First-principles data

Crystal, System, Theory, Average indium–host bond length in the first atomic layer of the surface [Å], ⟨d(In–host)⟩ for In in atomic layer 2 [Å], Average In–host bond length for In in the third atomic layer [Å], Average indium–host bond distance in the fourth atomic layer [Å], Mean bond length ⟨d(In–host)⟩ for In at a site in the 6th atomic layer [Å], Mean In–host bond length at a top-layer site stripped of its H [Å]
H-terminated Ge(110), "neutral In atom on Ge's site, 1.36 nm² cell", r²SCAN+rVV10, 2.63, 2.59, 2.56, 2.56, 2.56, 2.56